Computed values

At the r²SCAN ΔSCF level, C on N's site next to Mg on B's site in h-BN [P63/mmc] (at the measured lattice, charge 0, atom: C with 2 B at 1.47 Å and 1 Mg at 2.11 Å, part of the defect) (remark: such values missed their lab check; less sure, as charge may have moved towards the hole) shows a C 1s core-level binding energy shift relative to substitutional C on the N site in charge state -1 of 3.57 eV and a final-state screening term in ΔEB(C 1s) relative to C_N(q = -1) of -1.20 eV.
At the HSE06 on r²SCAN geometries level, an O atom (bonded to 1 Ga and 2 Zn; 3.42 Å from the defect) at an O vacancy with one H 2.8 Å away (charge -1; as H on metal; the missing O was bonded to 1 Ga and 2 Zn; the metals nearest to the vacant site are Zn at 1.5 Å, Ga at 1.6 Å, Zn at 1.9 Å, Zn at 3.2 Å and Zn at 3.5 Å) in amorphous Ga-Zn oxide (Ga:Zn = 1:5) (remark: such values missed their lab check; a learned potential made the glass; metals trap two of the electrons, and in HSE06 such forms are almost never as stable as charge +1) shows a ¹⁷O quadrupolar coupling constant C_Q of 4.31 MHz.
According to rev-vdW-DF2, the CNH–H bond-breaking step CNH₂* → CNH* + H* on Al-terminated D023-ZrAl₃(110) (remark: this method missed its lab check) has an activation barrier relative to the adsorbed reactant of 1.10 eV.
At the HSE06 level, the Vac_O-Hf_Al complex in α-Al₂O₃ [#167] (charge 0, spin 1/2, about C1 symmetry, nucleus: O with 4 Al at 1.85 to 2.02 Å, 3.27 Å from the atom with the most spin) shows a PAW-sphere p spin population of the atom of 0.022 electrons.
At the ωB97M-V//ωB97X-D3(BJ) level, gaseous NiCl2(tmeda) (name: dichloro(tetramethylethylenediamine)nickel) shows an energy change of the anion on optimisation from the neutral geometry to a rearranged minimum of -0.41 eV.
According to r²SCAN-D4/SMD//B3LYP-D4, aqueous H₂O₂ oxidation, with HCl participating, of the Ge–Si bond in a cluster mimicking SiGe (GeH(OH)₂-SiH₃) (stepwise oxidation by 1 molar preassociated etchant with 3 added explicit waters) (remark: this method missed its lab check) has a ΔG of the reactant complex vs. separated reactants (25 °C) of 3.4 kJ/mol, a free energy at 25 °C of the 1st intermediate, before bond scission, taking the separated reactants as zero of 49.2 kJ/mol, a second-intermediate free energy ΔG measured from the separate reactants at 25 °C (bond ruptured, nothing bound in its place) of 32.9 kJ/mol, a Gibbs free energy of TS3 (3 H transfers) relative to the separated reactants at 25 °C of 35.6 kJ/mol, a ΔG(INT3) vs. separated reactants, bond cleaved with no group replacing it, T = 25 °C of 6.2 kJ/mol and a Gibbs energy of the fourth transition state relative to the separated reactants (Ge-O forms, O-O breaks and 2 H transfers, 25 °C) of 23.6 kJ/mol.
According to r2SCAN, an In atom (bonded to 6 O; 2.92 Å from the defect) at interstitial H (charge +1; as a hydroxyl; nearest metals Zn at 2.4 Å, Ga at 2.5 Å, Zn at 2.5 Å, In at 2.9 Å and In at 3.1 Å) in amorphous indium gallium zinc oxide with an atomic ratio of In:Ga:Zn = 3:2:1 (remark: not checked against measurements; a learned potential made the glass; without the cell's charged background, about 0.2 eV higher per unit of positive charge; with the core hole its sign may differ) has an In 1s BE shift (initial state only) vs. mean In BE of the defect-free film of -0.20 eV and an initial-state contribution to the In 1s binding energy shift, referenced to the same atom with no defect present of 0.21 eV.
At the r2SCAN level, decohesion at a (100) layer of magnesium atoms substituting for copper in Cu [#225] (magnesium sheet concentration 3.92/nm², equivalent to 1 in every 4 primitive planar cells, neutral supercell, split at an interlayer distance of 1.79 Å) (remark: not checked against measurements) shows a change in rigid work of separation per Mg atom relative to the pure crystal of -0.42 eV, a maximum traction under rigid separation of 21.2 GPa and a relative change in peak traction with respect to the pure crystal of -9.7 %.
According to r²SCAN with a full core hole, an O atom (neighbours In at 2.17 Å (which has 5 O), In at 2.18 Å (6 O), In at 2.20 Å (6 O), In at 2.26 Å (6 O)) in amorphous In-Zn oxide (In:Zn = 2:1) (defect-free, quenched sample 4, 1 eV broadening, energy scale calibrated to ZnO's measured peak) (remark: not checked against measurements; a learned potential made the glass) has a cross section at the 1st of 3 maxima in the O K-edge NEXAFS spectrum of 1.04 Mb, an O K-edge absorption cross section at the 2nd of 3 peaks of 0.77 Mb and an absolute height of the 3rd of 3 oxygen K-edge absorption peaks of 0.35 Mb.
At the r²SCAN+rVV10 level, Ni_4 on unpassivated Si(100) p(2×2) (buckled-dimer reconstruction) (lowest in energy among the heaped or upright isomers) (remark: may include a change of the surface itself; an atom lies within the surface; the lowest form lies wholly beneath the top layer) shows a minimum Ni–Ni distance within the cluster of 2.43 Å, a shortest bond length to surface Si of 2.14 Å, a Hirshfeld net spin population N↑ − N↓ of the cluster of 0.4 μB and an adhesion energy relative to the free cluster frozen in its supported geometry (positive = bound) of 12.17 eV.
At the r²SCAN+rVV10 level, the reaction Si-N + HCl → Si-Cl + H-N of one molecule with one Si-N bond in Si₂N₂O glass (one 1.73 Å bond picked for low TS energy and forming Si–N–Si angles of 93° and 156°, with 1 O and 3 N on the attacked Si and 3 Si on the leaving N) (remark: not checked against measurements; a learned potential made the glass) shows a relative energy ΔE of the reactant complex (free gas + empty glass = 0) of 0.26 eV.
At the r²SCAN with HSE06 band edges level, the Ge_Ga defect in ordered Ga₀.₇₅Al₀.₂₅P [#215] (ordered alloy, at the chemical-potential limit that minimizes the defect formation energy, μ_Ge = 0 eV and μ_Ga = -1 eV referenced to the elements) (remark: not checked against measurements) shows a ΔEf(q = +1) with the Fermi energy at the VBM of -0.92 eV, a ΔEf(q = 0) with the Fermi energy at the VBM of 1.19 eV and an E_form (EF at midgap) of 0.23 eV.